| formula | symmetry | theory | compression modulus [GPa] |
|---|---|---|---|
| Eu<sub>3</sub>STe<sub>2</sub> | P-3m1 | DFT (PBE) | 38 |